Simulation summary

| crystal | symmetry | case | functional | WF [eV] |
|---|---|---|---|---|
| (221) CsCl-type GdAl surface | - | - | r2SCAN | 3.37 |
| PtSnO4 | I41md | (100) surface | r2SCAN | 6.87 |